Simulation summary

Within r2SCAN, the (101) surface of AlTeI [P21/c] is found to have a γ_surf of 0.1 J/m².
MnCoAl5 [P4/mmm] was studied in r2SCAN, where its stabilisation energy of spiral magnetic order with respect to the lowest-energy collinear order equals 0.0 meV per magnetic atom, its fraction of the spin-twist energy cost canceled by competing exchange interactions equals 35 %, its spin-spiral turn angle between the closest neighbors that turn, measured from collinear alignment equals 0.00 deg and its spin-spiral rotation angle per unit length equals 0 ° per nm.
Y3PbC [Pm-3m] was studied in r2SCAN, where its formation energy per atom equals -0.7 eV per atom.
Within HSE06, Ag2MnSiSe4 [Pmn2_1] is found to have a largest local moment of 4.42 Bohr magnetons, a volume magnetization μ0M of 0.00 T and an energy advantage of parallel spin alignment over the best alternative arrangement of -3 meV per magnetic atom.
orthorhombic perovskite CdHfO3 was studied in r2SCAN, where its mass density equals 9.05 g/cm3, its energy relative to competing phases equals 18 meV per atom and its atomization energy per atom equals 5.96 eV per atom.
the BaPt2As2 (101) surface [P4/nmm] was studied in r2SCAN, where its workfunction equals 4.4 eV.
Within r2SCAN+U, grattarolaite (Fe3O3(PO4)) is found to have a bulk elastic modulus of 155 GPa.
Sr5Ga2 [C2/c] was studied in r2SCAN, where its magnetization M equals 0.0 Bohr magnetons per atom.
Within PBEsol+DMFT at 600 K with a fixed double counting, paramagnetic, Ta2Co21B6 [Fm-3m] is found to have a DMFT gap in the paramagnetic phase of 0.0 eV, a mass enhancement m*/m from DFT+DMFT of 1.82, a DMFT Sommerfeld coefficient per mole of formula units of 237.2 mJ/(mol K²), a largest unscreened (instantaneous) local moment along one axis within DMFT of 1.65 Bohr magnetons and a maximum single-axis long-lived local moment of the paramagnetic phase from DMFT of 0.74 Bohr magnetons.
Within r2SCAN+rVV10, the HAsO3 (100) surface [P-1] is found to have a γ_surf of 0.2 J/m².
Within r2SCAN, ErPSe4 [I4_1/acd] is found to have a shear modulus G of 22 GPa and a modulus of elasticity in tension of 55 GPa.
Within the RPA on formation and cohesion (on r2SCAN's orbitals), La2Pt2O7 [Fd-3m] is found to have a formation energy E_f at the RPA level of -2.04 eV per atom.